Computed values

With HSE06 on r2SCAN+rVV10 geometries, we obtain for tetragonal (P42/nmc) Hf0.5Zr0.5O2 with Ba on 3.12% of the cation sites and compensating vacancies on 1.56% of the O sites (clamped to the polar phase's (111) plane at +2% biaxial strain, in its own lowest orientation, one quasi-random Zr16Hf15BaO63 cell) (remark: not checked against measurements; the tetragonal cell is distorted, and is tetragonal only on average) a calculated VBM–CBM gap (counting any defect levels) of 5.43 eV.
Calculations on Sc/Sb co-substituted anatase TiO2 with 4 Sc and 4 Sb on the Ti sublattice per 8 f.u. (lowest arrangement found, stress-free, space group I-4m2) with DD-PBE0 on r2SCAN+rVV10 geometries (remark: not checked against measurements) yield a calculated VBM–CBM gap of 5.28 eV.
With LDA, we obtain for an anatase TiO2 supercell of 16 formula units with 1 Ta substituting for Ti and 1 N for O (lowest arrangement found, stress-free, space group Pm) (remark: not checked against measurements) a calculated VBM–CBM gap of 1.73 eV.
With PBEsol, we obtain for P21/c HfO2 with 6.25% of the cations replaced by La and 6.25% by Nb (stress-free, one quasi-random Hf28La2Nb2O64 cell) (remark: not checked against measurements) a calculated VBM–CBM gap (counting any defect levels) of 3.00 eV.
With HSE06, we obtain for tetragonal (P42/nmc) HfO2 with Ga on 12.5% of the cation sites and Ta on 12.5% of the cation sites (stress-free, one quasi-random Hf24Ga4Ta4O64 cell) (remark: not checked against measurements; the tetragonal cell is distorted, and is tetragonal only on average) a calculated VBM–CBM gap (counting any defect levels) of 5.64 eV.
Calculations on TiO2 (rutile) ((111) film clamped to the lattice of RhO2, space group C2/m) with HSE06 on r2SCAN+rVV10 geometries (remark: not checked against measurements; its symmetry isn't settled) yield a calculated VBM–CBM gap of 3.46 eV.
Calculations on wurtzite Al0.67Sc0.33N with Ti on 6.25% of the cation sites and compensating vacancies on 2.08% of the cation sites (stress-free, one quasi-random Al28Sc16Ti3N48 cell) with HSE06 (remark: this method missed its lab check) yield a calculated VBM–CBM gap (counting any defect levels) of 3.59 eV.
With LDA, we obtain for tetragonal (P42/nmc) Hf0.5Zr0.5O2 with Y on 12.5% of the cation sites, Ti on 6.25% of the cation sites and compensating vacancies on 3.12% of the O sites (stress-free, one quasi-random Hf13Zr13Y4Ti2O62 cell) (remark: not checked against measurements; the tetragonal cell is distorted, and is tetragonal only on average) a calculated VBM–CBM gap (counting any defect levels) of 3.40 eV.
Calculations on CaHfO3 with the perovskite structure ((001) film at -1% biaxial strain, space group P21/m) with HSE06 on r2SCAN+rVV10 geometries (remark: not checked against measurements) yield a calculated VBM–CBM gap of 6.17 eV.
With PBEsol, we obtain for HfO2 in the orthorhombic Pbcn structure with 6.25% Pb on the cation sublattice and 3.12% charge-compensating vacancies on the O sublattice (stress-free, one quasi-random Hf30Pb2O62 cell) (remark: not checked against measurements) a calculated VBM–CBM gap (counting any defect levels) of 3.30 eV.
With r2SCAN+rVV10, we obtain for SrTiO3 (perovskite, 8 f.u. cell, 6 La in place of Sr, 6 Al in place of Ti) (one quasi-random cell, stress-free, space group Ama2) (remark: not checked against measurements) a calculated VBM–CBM gap of 3.09 eV.
Calculations on α-PbO2-type TiO2 with 2 Zn for Ti and 2 O vacancies in 8 formula units (lowest arrangement found, stress-free, space group P1) with HSE06 on r2SCAN+rVV10 geometries (remark: not checked against measurements; the α-PbO2-type cell is probably only metastable; the α-PbO2-type cell is partly reconstructed; the α-PbO2-type cell's phonons weren't tested) yield a calculated VBM–CBM gap of 4.32 eV.
With HSE06 on r2SCAN+rVV10 geometries, we obtain for polar orthorhombic (Pca21) HfO2 (clamped to the polar phase's (101) plane at 0% biaxial strain, in its own lowest orientation) (remark: not checked against measurements) a calculated VBM–CBM gap of 6.14 eV.
Calculations on zinc blende Ga0.75Sc0.25N with B on 4.17% of the cation sites (stress-free, one quasi-random Ga34Sc12B2N48 cell) with HSE06 on r2SCAN+rVV10 geometries (remark: this method missed its lab check) yield a calculated VBM–CBM gap (counting any defect levels) of 3.70 eV.
Calculations on wurtzite AlN with Ca on 25% of the cation sites and Zr on 25% of the cation sites (stress-free, one quasi-random Al24Ca12Zr12N48 cell) with LDA (remark: the same calculation in HSE06 missed its lab check) yield a calculated VBM–CBM gap (counting any defect levels) of 1.35 eV.
With HSE06 on r2SCAN+rVV10 geometries, we obtain for wurtzite Al0.67Sc0.33N with 4.17% In on the cation sublattice (stress-free, one quasi-random Al30Sc16In2N48 cell, uniform polarization reversal through the layered hexagonal structure) a calculated VBM–CBM gap (at the transition state) of 2.92 eV.
Calculations on zincblende AlN with 33.3% Er cation substitution (stress-free, one quasi-random Al32Er16N48 cell) with HSE06 on r2SCAN+rVV10 geometries (remark: this method missed its lab check; 4f levels left out) yield a calculated VBM–CBM gap (counting any defect levels) of 3.79 eV.
Calculations on silicon-doped monoclinic HfO2, S.G. P21/c, 3.12% cation-site doping, 3.12% of O sites vacant and uncompensated (stress-free, one quasi-random Hf31SiO62 cell) with r2SCAN+rVV10 (remark: not checked against measurements) yield a calculated VBM–CBM gap (counting any defect levels) of 1.64 eV.
Calculations on Tm-doped, O-deficient tetragonal ZrO2 (P42/nmc) with Tm on 12.5% of cation sites and compensating vacancies on 3.12% of O sites (stress-free, one quasi-random Zr28Tm4O62 cell) with HSE06 (remark: not checked against measurements; 4f levels left out) yield a calculated VBM–CBM gap (counting any defect levels) of 5.62 eV.
With HSE06, we obtain for La,F-codoped polar orthorhombic Hf0.5Zr0.5O2 (Pca2₁) with La on 6.25% of cation sites and F on 3.12% of anion sites (stress-free, one quasi-random Hf15Zr15La2O62F2 cell) (remark: not checked against measurements) a calculated VBM–CBM gap (counting any defect levels) of 5.72 eV.
With HSE06 on r2SCAN+rVV10 geometries, we obtain for tetragonal (P42/nmc) ZrO2 with Sc on 3.12% of the cation sites and F on 1.56% of the anion sites (stress-free, one quasi-random Zr31ScO63F cell) (remark: not checked against measurements) a calculated VBM–CBM gap (counting any defect levels) of 5.69 eV.
Calculations on Si:Hf0.5Zr0.5O2 in the antipolar Pbca phase, 6.25 cation% Si (clamped to the polar phase's (111) plane at 0% biaxial strain, in its own lowest orientation, one quasi-random Hf15Zr15Si2O64 cell) with r2SCAN+rVV10 (remark: not checked against measurements) yield a calculated VBM–CBM gap (counting any defect levels) of 4.14 eV.
Calculations on Sc-substituted polar orthorhombic Hf0.5Zr0.5O2 with Sc on 6.25% of cation sites and 1.56% of the O sites vacant to compensate it ((111) film at +1% biaxial strain, one quasi-random Hf15Zr15Sc2O63 cell, uniform polarization reversal through the tetragonal structure) with HSE06 on r2SCAN+rVV10 geometries yield a calculated VBM–CBM gap (at the transition state) of 5.48 eV.
With r2SCAN+rVV10, we obtain for cubic rocksalt (B1) AlN with 50% chromium substitution on the cation sublattice (stress-free, one quasi-random Al24Cr24N48 cell) (remark: the same calculation in HSE06 missed its lab check; an electronic state is unsure) a calculated VBM–CBM gap (counting any defect levels) of 0.30 eV.
With PBEsol, we obtain for wurtzite GaN with Mg on 4.17% of the cation sites and Ta on 2.08% of the cation sites (stress-free, one quasi-random Ga45Mg2TaN48 cell) (remark: the same calculation in HSE06 missed its lab check) a calculated VBM–CBM gap (counting any defect levels) of 1.83 eV.
With r2SCAN, we obtain for tetragonal HfO2 (P42/nmc) whose cation sites are 12.5% La and 6.25% Ti and whose O sites are 3.12% vacant for charge compensation (stress-free, one quasi-random Hf26La4Ti2O62 cell) (remark: not checked against measurements; the tetragonal cell is distorted, and is tetragonal only on average) a calculated VBM–CBM gap (counting any defect levels) of 3.58 eV.
With HSE06 on r2SCAN+rVV10 geometries, we obtain for a rutile TiO2 supercell (8 formula units) containing 1 interstitial Li plus 1 La substituting for Ti (lowest arrangement found, stress-free, space group P1) (remark: not checked against measurements; the rutile cell is partly reconstructed) a calculated VBM–CBM gap of 4.36 eV.
Calculations on Sr/Ta co-substituted anatase TiO2 with 1 Sr and 2 Ta on the Ti sublattice per 8 f.u. (lowest arrangement found, stress-free, space group P1) with DD-PBE0 on r2SCAN+rVV10 geometries (remark: not checked against measurements) yield a calculated VBM–CBM gap of 3.79 eV.
Calculations on tetragonal ZrO2 (P42/nmc) whose cation sites are 12.5% Y and 6.25% Ti and whose O sites are 3.12% vacant for charge compensation (stress-free, one quasi-random Zr26Y4Ti2O62 cell) with HSE06 (remark: not checked against measurements; the tetragonal cell is distorted, and is tetragonal only on average) yield a calculated VBM–CBM gap (counting any defect levels) of 5.10 eV.
Calculations on La-doped m-Hf0.5Zr0.5O2 (P21/c), 6.25 cat% La, with 1.56% compensating O vacancies (stress-free, one quasi-random Hf15Zr15La2O63 cell) with r2SCAN (remark: not checked against measurements) yield a calculated VBM–CBM gap (counting any defect levels) of 3.99 eV.
Calculations on the P21/c phase of Hf0.5Zr0.5O2 (clamped to the polar phase's (001) plane at 0% biaxial strain, in its own lowest orientation, one quasi-random Hf16Zr16O64 cell) with PBEsol (remark: not checked against measurements) yield a calculated VBM–CBM gap of 3.75 eV.
Calculations on an anatase TiO2/HfO2 (100) superlattice (1 and 1 cation planes in turn, stress-free, space group P21/m) with HSE06 on r2SCAN+rVV10 geometries (remark: not checked against measurements) yield a calculated VBM–CBM gap of 4.08 eV.